Computed values

r²SCAN run on Σ9 (114)[1-10] symmetric tilt grain boundary in bcc Fe (remark: r2SCAN probably overstates its magnetism) finished: radius of the largest interstitial hole, to the nearest nucleus = 2.00 Å
r²SCAN run on Σ83 (119)/[1-10] symmetrical tilt grain boundary of face-centered cubic Au (remark: a lower structure may exist; may depend on the cell's size) finished: radius of the largest interstitial hole, to the nearest nucleus = 2.20 Å
r²SCAN run on asymmetric Σ3 (77-8)//(-1-14) tilt boundary about [1-10] in BCC W finished: radius of the largest interstitial hole, to the nearest nucleus = 2.14 Å
r²SCAN run on Σ3 [1-10] (771)/(113) asymmetrical tilt grain boundary in diamond-structure germanium (remark: a lower structure may exist) finished: radius of the largest interstitial hole, to the nearest nucleus = 3.07 Å
r²SCAN run on Σ19 (532)[-111] symmetric tilt grain boundary in CsCl-type RuAl (remark: may depend on the cell's size) finished: radius of the largest interstitial hole, to the nearest nucleus = 1.94 Å
r²SCAN run on (10-11)[1-210] symmetric tilt grain boundary in AlB2-type TiB2 finished: radius of the largest interstitial hole, to the nearest nucleus = 1.80 Å
r²SCAN run on (301)[010] symmetric tilt grain boundary in θ-CuAl2 finished: radius of the largest interstitial hole, to the nearest nucleus = 2.00 Å
r²SCAN run on asymmetric 44.4° grain boundary (1 -11 5)/(-1 -1 1) (Σ21) in fcc Cu finished: radius of the largest interstitial hole, to the nearest nucleus = 1.95 Å
r²SCAN run on the Σ11 (441)/(-2-25)[1-10] asymmetric tilt grain boundary in CsCl-type RhAl finished: radius of the largest interstitial hole, to the nearest nucleus = 2.07 Å
r²SCAN run on Σ35 (513)[11-2] symmetric tilt grain boundary in bcc Mo finished: radius of the largest interstitial hole, to the nearest nucleus = 2.20 Å
r²SCAN run on Σ5 (110)/(7-10)[001] asymmetric tilt grain boundary in bcc Nb (remark: may depend on the cell's size) finished: radius of the largest interstitial hole, to the nearest nucleus = 2.20 Å
r²SCAN run on the Σ7 (321)[-111] symmetric tilt grain boundary in fcc Ag finished: radius of the largest interstitial hole, to the nearest nucleus = 2.28 Å
r²SCAN run on the Σ19 (32-50) twin boundary in WC-type TaN (remark: a lower structure may exist) finished: radius of the largest interstitial hole, to the nearest nucleus = 1.94 Å
r²SCAN run on the Σ5 (430)/(100)[001] asymmetric tilt grain boundary in fcc Ir finished: radius of the largest interstitial hole, to the nearest nucleus = 2.22 Å
r²SCAN run on asymmetric 52.2° grain boundary (3 -4 0)/(2 -11 10) (Σ75) in bcc Ta (remark: may depend on the cell's size) finished: radius of the largest interstitial hole, to the nearest nucleus = 2.15 Å
r²SCAN run on Σ5 (430)/(100)[001] asymmetric tilt grain boundary in fluorite NiSi2 finished: radius of the largest interstitial hole, to the nearest nucleus = 2.45 Å